{"formula": "Al-terminated D023 Al3Zr(101) with a flat, clean surface", "case": "cut with its top layer 0.49 Å above the next (Al) layer, termination variant 1, primitive surface cell", "xc": "r2SCAN meta-GGA", "change in the topmost interlayer distance, relative to its unrelaxed value [%]": 17.3}
{"formula": "Si-terminated A15 Mo3Si(111) with a flat, clean surface", "case": "1×1 lateral periodicity", "xc": "r2SCAN meta-GGA", "change in the topmost interlayer distance, relative to its unrelaxed value [%]": -10.1}
{"formula": "Si-terminated MnP-type IrSi(101) with a flat, clean surface", "case": "cut with its top layer 0.52 Å above the next (Si) layer, termination variant 1, primitive surface cell", "xc": "r2SCAN meta-GGA", "change in the topmost interlayer distance, relative to its unrelaxed value [%]": -16.6}
{"formula": "CsCl-type RuAl(100), Ru termination, smooth bare surface", "case": "1×1 lateral periodicity", "xc": "r2SCAN meta-GGA", "change in the topmost interlayer distance, relative to its unrelaxed value [%]": -5.6}